Formula, Space group, Case, Theory, Result
Al1 C2 V3, "P6₃/mmc, no. 194", -, r²SCAN, dω/dP of the highest-frequency phonon 2.7 cm-1/GPa; Grueneisen coefficient of the highest-lying vibrational mode 0.81; smallest Gruneisen parameter of phonon modes at 50 cm-1 and above 0.81; K_0 210 GPa
Al4 Ba1 O7, "Pmn2₁, no. 31", at 300 kelvin, r²SCAN, median velocity of phonons carrying heat along the worst-conducting direction 1.3 km/s; median phonon scattering time for heat-carrying modes in the direction of poorest heat conduction 1.7 ps